Simulation summary

According to OFR2, Hf substituting for Zr in Zr6PtPd (space group Pm-3) (1 in 24) has a DOS near EF (about ±0.4 eV) of 1.120 states/eV per atom.

According to r2SCAN, Si substituting for C (site 2 of 4) in W2Mo5C7 (space group P-6m2) (14.3% Si) has a DOS near EF (about ±0.4 eV) of 0.307 states/eV per atom.

According to vdW-DF-C09, TiRu2IrCo4 (space group C2/m, monoclinic) has a DOS near EF (about ±0.4 eV) of 1.303 states/eV per atom.

According to PBEsol+SOC, Ti2WCr3 (space group P4/mmm, tetragonal) has a DOS near EF (about ±0.4 eV) of 1.288 states/eV per atom, a highest spin moment of any atom of 1.405 Bohr magnetons and a maximum absolute site-resolved orbital moment m_orb of 0.014 Bohr magnetons.

According to r2SCAN, the point defect Ga(Si) (site 2 of 2) in Co6Hf2ZrSi6 (space group Fmmm, orthorhombic) (sublattice concentration 1/18) has a DOS near EF (about ±0.4 eV) of 0.486 states/eV per atom.

At the LDA level, the neutral point defect O(i) in Ga4Al4N7As (space group Cm, monoclinic) (32 atoms per supercell) shows a DOS near EF (about ±0.4 eV) of 0.006 states/eV per atom.

According to HSE06, the point defect Zn(Ni) (site 3 of 3) in ScNi7 (space group P-6m2, hexagonal) (sublattice concentration 1/21) (remark: doubtful: the run may have ended in a false, metastable or unconverged electronic or spin state) has a DOS near EF (about ±0.4 eV) of 0.271 states/eV per atom, a DOS spin polarization near EF of -20.13 %, a net magnetic moment of the simulation cell (spin only) of 11.05 Bohr magnetons and a highest spin moment of any atom of 1.038 Bohr magnetons.

According to PBEsol, TaHg3 (space group Pm-3m) has a DOS near EF (about ±0.4 eV) of 0.403 states/eV per atom.

According to r²SCAN+D3(BJ), the neutral point defect Xe(i) in YRhAu2 (space group I-4m2, tetragonal) (32 atoms per supercell) (remark: doubtful: a label or description may not fit the structure that was computed) has a DOS near EF (about ±0.4 eV) of 0.378 states/eV per atom.

According to r2SCAN, a neutral Cu vacancy (site 5 of 6) in Pt2Cu3 (space group Pm) (30-atom cell) has a DOS near EF (about ±0.4 eV) of 0.556 states/eV per atom.

According to r2SCAN, the point defect Si(C) (next to 2 Ge and 2 Sn) in SnGe5C2 (space group Cm, monoclinic) (sublattice concentration 1/8) has a DOS near EF (about ±0.4 eV) of 0.044 states/eV per atom.

According to PBEsol, the neutral point defect Mo(Se) in NbMoSeTe3 (space group P3m1, trigonal) (24 atoms per supercell) has a DOS near EF (about ±0.4 eV) of 0.263 states/eV per atom, a net magnetic moment of the simulation cell (spin only) of 0.000 Bohr magnetons and a highest spin moment of any atom of 0.000 Bohr magnetons.